Calculated properties

* orthorhombic MnNiCuO4 (space group Imma, orthorhombic): harmonic phonons (r2SCAN+U, with PBEsol+U's Born charges) minimum Γ-point optical phonon frequency using r2SCAN with a Hubbard U correction (imaginary modes negative) 87 cm^-1, ω_max(Γ) (r2SCAN+U, no LO-TO splitting) 671 cm^-1, lowest phonon frequency at cell-doubling wave vectors (r2SCAN+U, negative if imaginary) 56 cm^-1, largest imaginary phonon frequency (r2SCAN+U, reported as negative, 0 if none) 0 cm^-1, maximum phonon frequency (r2SCAN+U) 681 cm^-1, r²SCAN+U mean phonon frequency ⟨ω⟩ 374 cm^-1
* monoclinic Ba2V3O9H (space group P21/m, monoclinic): harmonic phonons (r2SCAN+U, with PBEsol+U's Born charges) minimum Γ-point optical phonon frequency using r2SCAN with a Hubbard U correction (imaginary modes negative) 13 cm^-1, ω_max(Γ) (r2SCAN+U, no LO-TO splitting) 3301 cm^-1, lowest phonon frequency at cell-doubling wave vectors (r2SCAN+U, negative if imaginary) -6 cm^-1, maximum phonon frequency (r2SCAN+U) 3330 cm^-1
* monoclinic MgMn2P2O8 (space group P21/c, monoclinic): harmonic phonons (r2SCAN+U, with PBEsol+U's Born charges) minimum Γ-point optical phonon frequency using r2SCAN with a Hubbard U correction (imaginary modes negative) 84 cm^-1, ω_max(Γ) (r2SCAN+U, no LO-TO splitting) 1149 cm^-1, lowest phonon frequency at cell-doubling wave vectors (r2SCAN+U, negative if imaginary) 49 cm^-1, largest imaginary phonon frequency (r2SCAN+U, reported as negative, 0 if none) 0 cm^-1, maximum phonon frequency (r2SCAN+U) 1159 cm^-1, r²SCAN+U mean phonon frequency ⟨ω⟩ 465 cm^-1
* Cu5O2(AsO4)2 (space group P-1): harmonic phonons (r2SCAN+U, with PBEsol+U's Born charges) minimum Γ-point optical phonon frequency using r2SCAN with a Hubbard U correction (imaginary modes negative) 69 cm^-1, ω_max(Γ) (r2SCAN+U, no LO-TO splitting) 907 cm^-1, lowest phonon frequency at cell-doubling wave vectors (r2SCAN+U, negative if imaginary) 10 cm^-1, largest imaginary phonon frequency (r2SCAN+U, reported as negative, 0 if none) 0 cm^-1, maximum phonon frequency (r2SCAN+U) 938 cm^-1, r²SCAN+U mean phonon frequency ⟨ω⟩ 371 cm^-1